Computed values

monoclinic HfO2 in No. 14, complex formed by an interstitial lithium atom and titanium on the hafnium site, charge 0, spin 1/2, about C1 symmetry, nucleus: Hf with 7 O at 2.06 to 2.26 Å, 3.39 Å from the atom with the most spin / r²SCAN on HSE06 geometries (remark: hardly checked against measurements for such a metal; the isotropic part lacks core polarization) / Hf-177 isotropic HFCC 6.17 MHz / dipolar ¹⁷⁷Hf hyperfine coupling constant T (A∥ = a_iso + 2T) 0.21 MHz